DFT results

With r2SCAN, we obtain for the B3 AlP (110) surface (slab thickness = 11.6 Å) an EA of 4.45 eV. With PBEsol, we obtain for the (111) surface of cubic Ag2O [Pn-3m] (10.9 Å film) a valence band maximum below the vacuum level of 5.05 eV. Calculations on a neutral N monovacancy (V(N)) (next to 3 Ga and 1 In) in rhombohedral ordered In₀.₅Ga₀.₅N [R3m] (28-atom supercell) with PBEsol yield a mean outward NN displacement Δr around the defect of 0.048 Å and a largest displacement of a host atom of 0.330 Å. Calculations on Ni4Pt2Si3 [Amm2] with PBE yield a volume per atom of 12.8 Å³ per atom.